Simulation summary

Crystal	System	Functional	Remark	Result
SiHCl3(a) → SiCl3(a) + H(a) on Si-terminated NiSi2(111) predosed to a coverage of 8.7 Cl atoms/nm²	surface cell area 1.15 nm²	RPBE//rev-vdW-DF2	the surface itself rearranges; the barrier may be too high, as the path starts above the reactants' lowest state; the layer rearranges into a higher form than its reference, and a lower one may exist; the reactant is unbound in this method, so this means little	energy barrier for the surface reaction from the adsorbed initial state 3.63 eV
reaction Rh(EtCp)(chd)* → Rh(cyclo[C(CHCH3)CHCHCHCH])(chd)* + H* on Rh(211) precovered with 7.9 NH per nm²	1.78 nm² cell, chd: 1,3-cyclohexadiene	r²SCAN+rVV10//rev-vdW-DF2	the same calculation in rev-vdW-DF2 missed its lab check on clean surfaces' barriers; the slab's lower magnetic state isn't used	energy barrier for the surface reaction from the adsorbed initial state 1.59 eV; apparent activation barrier, referenced to the gas-phase reactant 0.20 eV